| Compound | Space group | Case | Method | Remark | Result |
|---|---|---|---|---|---|
| Cs2K2Cd4AsP3 | Cm | - | CAM-B3LYP | - | V/N 31.4 Å^3/atom |
| Ga4Te3Se | #156 | under +2.25% shear between [0001] and [11-20] | r2SCAN+D3(BJ) | without LO-TO splitting | maximum zone-center phonon frequency (no LO-TO splitting) 294 1/cm |
| KIBr2 | P63/mmc | - | BEEF-vdW | - | computed bandgap 1.61 eV |
| cesium lithium manganese telluride CsLiMnTe2 | #119 | (001)-plane biaxial strain: +1.6% | DFT (PBEsol) | not the ground state | V/N 31.5 Å^3/atom |
| PbSi6C | #156 | - | PET-OMat-S (machine-learned potential) | - | G_VRH 12.68 GPa; Hill-averaged Young's modulus 35.13 GPa; C11 87.72 GPa; C12 32.45 GPa; C13 29.55 GPa; C33 99.97 GPa |
| SrLa2S2F4 | #139 | - | PET-MAD-S 1.6 (machine-learned potential) | without LO-TO splitting | maximum zone-center phonon frequency (no LO-TO splitting) 373 1/cm |
| PTe | I4/mmm | - | HSEsol | - | computed bandgap 0.00 eV |
| CoCuAl4 | R-3m | - | EAM (force field) | without LO-TO splitting | maximum zone-center phonon frequency (no LO-TO splitting) 266 1/cm |